First-principles data

[r2SCAN+rVV10//rev-vdW-DF2] CH₃-precovered (7.9 nm⁻²), Si-terminated TaSi₂(101̄2) with adsorbed SiHI₂, surface cell area 1.53 nm² (remark: the same calculation in rev-vdW-DF2 missed its lab check on clean surfaces; the surface itself rearranges; the layer has a lower arrangement that the search missed): energy of formation from HI(g), SiH₄(g) and H₂(g) = -2.27 eV
[binary-encounter-Bethe (BEB) theory on G0W0 levels//ωB97X-D3(BJ)] gaseous SnF2(NH2), name: amidodifluorotin (remark: not checked against measurements): Maxwellian electron-impact ionization rate coefficient at Te = 2 eV = 1.3e-16 m³/s, Maxwellian electron-impact ionization rate coefficient at Te = 3 eV = 1.2e-15 m³/s, Maxwellian electron-impact ionization rate coefficient at Te = 5 eV = 8.7e-15 m³/s, Maxwellian electron-impact ionization rate coefficient at Te = 10 eV = 5e-14 m³/s
[rev-vdW-DF2//r2SCAN+rVV10] bare zinc-blende ZnS(110), etch step Br2(g) → Br (on 1 S) + Br (on 2 Zn) (Br2 breaking its Br-Br bond), 1.22 nm² cell (remark: not checked against measurements): energy of adsorption before the reaction step (negative if bound) = -0.79 eV, reaction energy from the separated reactants to the product = -0.40 eV
[DD-r2SCAN] HfZrO₄ (space group Pc, monoclinic), H–vacancy defect pair (Hᵢ–Va_O), at an O site coordinated by 1 Hf and 2 Zr (mean distance 2.11 Å), magnetic moment 0 μB in charge state +1 and 1 μB in charge state 0 (remark: one charge is never the lowest (negative U); such values missed their lab check): vertical emission energy for radiative electron capture at charge state +1 = 0.16 eV, Franck-Condon photoionization energy for electron release from charge 0 = 1.96 eV
[r2SCAN+rVV10] Hf(NMe2)4/Ag(111), 0.87 intact molecules per nm²: adsorbate net charge from Bader analysis = 0.10 e, ΔWF on adsorption = -1.20 eV
[HSE06 ΔSCF on r2SCAN+rVV10 geometries] bare amorphous Al₂O₃ substrate, O atom (bonded to H and C, and to Al of the surface) of intact adsorbed MeOH, at a coverage of 0.90/nm² (remark: not checked against measurements; one small patch, and a learned potential made the glass; at best metastable, as a reacted form is lower): shift in oxygen 1s binding energy from that of oxygen bonded to hydrogen and carbon in methanol vapour = 1.94 eV
[HSE06 on r2SCAN geometries] amorphous In-Ga oxide (In:Ga = 1:2), Ga atom (bonded to 5 O; 2.52 Å from the defect) at an O vacancy (charge +2; the missing O was bonded to 3 In and 1 Ga; nearest metals In at 2.3 Å, In at 2.3 Å, Ga at 2.5 Å, In at 2.9 Å and Ga at 3.6 Å) (remark: such values missed their lab check; a learned potential made the glass; includes a lasting rearrangement of the glass; the sign means little, as η is near 1): ⁷¹Ga quadrupolar coupling constant C_Q = -11.5 MHz
[r2SCAN on r2SCAN+rVV10 geometries] fluorinated (1̄11) surface of monoclinic HfO₂ with 18.3 F atoms per nm², surface F atom (bonded to 2 Hf; level with the adsorbate-free surface's top heavy atom; one of 2 alike) beside intact adsorbed HfCp(NMe2)3, at a coverage of 0.76/nm² (remark: the surface is metastable, as it has a lower form; a bond of the surface opens): ground-state partial charge on F from Bader analysis = -0.74 e, F Bader charge (core-hole state, incl. hole charge) = 0.00 e, spread of initial-state F 1s binding-energy shifts over like sites (maximum minus minimum) = 0.29 eV
[r2SCAN+rVV10] (0001)-oriented 4H-SiC with its surface capped by H atoms, reaction Cl(g) + H* → HCl(g) (abstraction by a radical) at a surface Si atom, 0.98 nm² supercell: ZPE contribution to ΔE_rxn (separated products relative to separated reactants) = -0.05 eV
[DFT-r2SCAN] amorphous Ga-Zn-O with Ga:Zn = 1:1, Ga atom (neighbours O at 1.83, 1.84, 1.88 and 1.95 Å; nearest metal Zn at 3.08 Å; 2.71 Å from the defect) at an O vacancy (charge +2; the missing O was bonded to 2 Ga and 1 Zn; nearest metals Ga at 1.9 Å, Zn at 2.0 Å, Ga at 2.7 Å, Ga at 3.3 Å and Zn at 3.4 Å) (remark: such values missed their lab check; a learned potential made the glass): ⁷¹Ga quadrupolar coupling constant C_Q = 20.1 MHz, EFG asymmetry parameter η = 0.64
[rev-vdW-DF2] reaction 5 MoH2Cp2(g) + 6 SiH3Cl(g) → Mo5Si3(s) + 10 CpH(g) + 3 SiCl2(g) + 9 H2(g) (remark: this method missed its lab check, putting depositions too far uphill): reaction energy from total electronic energies = 1.33 eV, ΔG at 200 °C with each gas at 1 bar = -6.30 eV, ΔG at 300 °C with each gas at 1 bar = -7.88 eV, ΔG at 400 °C with each gas at 1 bar = -9.43 eV
[DFT-HSE06] α-quartz GeO₂, Al replacing Ge, charge 0, spin 1/2, about C1 symmetry, nucleus: Ge with 4 O at 1.72 to 1.82 Å, 1.82 Å from the atom with the most spin (remark: HSE06, which gave the structure, may spread the hole too far; the isotropic part lacks core polarization): germanium-73 hyperfine tensor eigenvalue closest to zero = 13.9 MHz, germanium-73 hyperfine tensor eigenvalue with the middle absolute value = 14.3 MHz, principal ⁷³Ge HFCC of greatest magnitude = 15.2 MHz
[harmonic transition-state theory on rev-vdW-DF2] reaction Ti(CH3)2Cp2* → Ti(cyclo[CCHCHCHCH])(CH3)2(Cp)* + H* on Si/Ti-terminated C54-TiSi2(131) (axes a < b < c) (remark: this method missed its lab check on barriers): log10(k1/s⁻¹), forward step, T = 200 °C = 4.3, log10(k1/s⁻¹), forward step, T = 300 °C = 5.8, log10(k1/s⁻¹), forward step, T = 400 °C = 6.8, log10 of the reactive sticking probability at 300 °C = 0.0
[HISS] alpha-GaN, vacancy–Be defect pair (Va_Ga–Be_Ga), total magnetic moment 2 μB for q = -2 and 1 μB for q = -3 (remark: the pair isn't bound at some charges; such values missed their lab check): vertical emission energy for radiative electron capture at charge state -2 = 0.72 eV, Franck-Condon photoionization energy for electron release from charge -3 = 2.16 eV, vertical emission energy for radiative capture of a hole by the defect in charge state -3 = 1.90 eV, vertical absorption energy for exciting a valence band electron to the defect at charge -2 = 3.33 eV
[DFT-r2SCAN] non-crystalline In–Ga–Zn oxide with [In]:[Ga]:[Zn] = 3:2:1, Zn atom (bonded to 5 O; 3.33 Å from the defect) at interstitial H (charge +1; as a hydroxyl; nearest metals Ga at 2.2 Å, Ga at 2.4 Å, Zn at 2.5 Å, In at 3.0 Å and In at 3.0 Å) (remark: not checked against measurements; a learned potential made the glass; without the cell's charged background, about 0.2 eV higher per unit of positive charge; with the core hole its sign may differ): initial-state zinc 1s core-electron binding energy minus its mean value in the film without defects = 0.17 eV, Zn 1s binding energy shift in the initial-state approximation, relative to the same atom without the defect = 0.01 eV
[r2SCAN ΔSCF on r2SCAN+rVV10 geometries] Pt(111) (clean surface), surface Pt atom (bonded to 9 Pt, and to Cl of the adsorbate; level with the adsorbate-free surface's top heavy atom; one of 6 alike) beside reacted Cl2 (split into 2 × Cl (on Pt)), at a coverage of 0.94/nm² (remark: other products may be lower): Pt 4f7/2 binding energy (referenced to the Fermi level, calibrated to one measured line) = 70.95 eV, XPS chemical shift of Pt 4f7/2 from the substrate component = -0.11 eV, Pt 4f7/2 initial-state shift vs. the substrate line = -0.19 eV, final-state contribution to the Pt 4f7/2 core-level shift relative to the substrate peak = 0.08 eV